DFT results

DFT-r2SCAN predicts that trigonal Hf2WSe2Te4 (P3m1, #156) has a near-Fermi-level density of states (DOS, window half-width ≈ 0.2 eV) of 0.257 states/eV per atom.

rSCAN predicts that cubic CoN (F-43m, #216) (at a pressure of 12 GPa) has a near-Fermi-level density of states (DOS, window half-width ≈ 0.2 eV) of 0.685 states/eV per atom and an average band velocity magnitude at E_F of 5.163 10⁵ m/s.

DFT-r2SCAN gives monoclinic NiAl2 (P21/m, #11) a near-Fermi-level density of states (DOS, window half-width ≈ 0.2 eV) of 0.430 states/eV per atom, an intraband plasma frequency ω_p (isotropic average) of 4.559 eV and a direction-averaged resistivity scaling figure of merit (ρ_0λ) of 12.65 10⁻¹⁶ Ω m².

TM predicts that monoclinic TiHf2NbC2 (Pm, #6) has a near-Fermi-level density of states (DOS, window half-width ≈ 0.2 eV) of 0.632 states/eV per atom.

DFT-r2SCAN predicts that Ir2AlGa (Fm-3m) (on the lattice of Ir2ZnGa) has a near-Fermi-level density of states (DOS, window half-width ≈ 0.2 eV) of 0.383 states/eV per atom, an average band velocity magnitude at E_F of 3.736 10⁵ m/s, an intraband plasma frequency ω_p (isotropic average) of 4.536 eV and a direction-averaged resistivity scaling figure of merit (ρ_0λ) of 21.09 10⁻¹⁶ Ω m².

TM predicts that tetragonal SrAgPdGe2 (I-4m2, #119) has a near-Fermi-level density of states (DOS, window half-width ≈ 0.2 eV) of 0.470 states/eV per atom.

r2SCAN+SOC gives WAu2Ag (P4/mmm) a near-Fermi-level density of states (DOS, window half-width ≈ 0.2 eV) of 0.533 states/eV per atom and an average band velocity magnitude at E_F of 5.030 10⁵ m/s.

r2SCAN+rVV10 predicts that Ni2CuSn (I4/mmm) (+2% biaxial strain in the (001) plane, other dimensions held) has a near-Fermi-level density of states (DOS, window half-width ≈ 0.2 eV) of 0.576 states/eV per atom, an average band velocity magnitude at E_F of 5.180 10⁵ m/s, a strain energy per atom of 11.03 meV atom⁻¹ and an average of the two in-plane principal stresses (tension taken as positive) of 6.379 GPa.